[r²SCAN+rVV10] monoclinic Au2SeS [Cm, monoclinic]: electron effective mass m_e* at 19° to [101] = 0.17 mₑ, electron effective mass along b = 0.19 mₑ, electron effective mass m_e* at 3° to [10−1] = 2.7 mₑ
[r²SCAN+rVV10] Ca2Ga2Se2S3 [P-3m1]: electron mass m* in the basal (ab) plane = 0.14 mₑ, m_e*[001] = 0.60 mₑ
[r2SCAN] EuB12H12 [P31c]: electron mass m* in the basal (ab) plane = 4.0 mₑ, m_e*[001] = 6.2 mₑ
[r²SCAN+rVV10] Hg3GeTe2F6 [C2/m]: electron effective mass along b = 0.30 mₑ, effective mass m_n* for electrons 6° away from the c axis = 0.40 mₑ, effective electron mass at 6° to the a* axis = 0.92 mₑ